- (100)-oriented InAg2BS4 surface [I-4, tetragonal], 8.3 Å film: PBEsol surface energy 0.69 J m-2
- Rh8Ni [I4/mmm], (110) surface, 11.3 Å film: r²SCAN+rVV10 DOS within ~0.2 eV of EF 1.554 states/eV per atom
- Ba2CuGe2O7 [P-421m], (100) surface, 8.5 Å film: SOGGA maximum atom-resolved spin moment 0.522 μ_B
- Sn4Zr2S5ClSe6 [Cm, monoclinic], far pair: mBEEF calculated max. energy gap near EF 0.633 eV, calculated energy of the lowest unoccupied state relative to the highest occupied state 0.000 eV
- Bi2S3O12 [C2/c, monoclinic], substitutional P impurity at the O site (site 3 of 6), 1 in 24: SCAN+rVV10 total spin magnetic moment of the cell 1 μ_B, maximum atom-resolved spin moment 0.391 μ_B
- Ni4WMoSi6 [Pm, monoclinic]: optPBE-vdW average volume per atom 13.3 A^3/atom
- TiRu, (110) film, about 9 Å thick, with Fe for the outermost Ti: WC DOS within ~0.2 eV of EF 0.804 states/eV per atom, spin polarization ratio near the Fermi energy -28.61 %, maximum atom-resolved spin moment 2.894 μ_B
- Al2Co3Mo3 [R32, rhombohedral], substitutional In impurity at the Al site, 1 in 8: HSE06 ΔE_sub 1.15 eV
- (010)-oriented Sn4Al2Sr3 surface [C2/m, monoclinic], 4.5 Å film: HSE06 calculated Eg (direct) 0.261 eV
- TaSnSe4 [C2/m], sheet, 1 layer: r²SCAN+D3(BJ) DOS within ~0.2 eV of EF 0.416 states/eV per atom
- In3AgAuPtY3 [P3, trigonal], neutral interstitial H atom, 27-atom cell: r2SCAN maximum host-atom displacement 0.075 Å
- Cu2C2N2SeS [Cm, monoclinic]: PBEsol formation enthalpy 0.23 eV per atom